Calculations on Li3Au4Al (space group I4/mmm) with r²SCAN yield a gold electric field gradient (Vzz) of 9.08 ×10²¹ V/m², an EFG asymmetry parameter η at the Au site of 0.32, a magnitude of CQ(Au) of 120 MHz and a highest zero-field quadrupole resonance frequency of the Au nuclei of 61.1 MHz. Calculations on K4NaCe3S8 (space group No. 166) with HSE yield a largest sphere-integrated Ce moment magnitude of 0.99 μB. Calculations on Co2NiAl (space group No. 119) with r²SCAN yield a Co 3d projected DOS at the Fermi level (states/eV per Co atom) of 0.91, a Ni 3d projected DOS at the Fermi level (states/eV per Ni atom) of 0.63 and an Al 3p projected DOS at the Fermi level (states/eV per Al atom) of 0.27. With r²SCAN + spin-orbit coupling, we obtain for HfFeRhGa (space group No. 216) a Fe orbital magnetic moment (spin quantization axis along [1 −1 1]) of 0.004 μB and a Fe orbital magnetic moment (spin quantization axis along [110]) of 0.007 μB.